compound & case & method & remark & formation energy (charge +1) [eV] \\
\hline
O-vacancy defect near the SiO$_2$–4H-SiC(1$\bar{1}$00) interface & 1.3 Å into the amorphous SiO2 from interface 1, at a site bonded to 2 Si, Fermi level at the VBM of 4H-SiC, against O2 molecules & DFT-HSE06 & one site in one model; not converged with the cell's size; not checked against measurements & 5.98 \\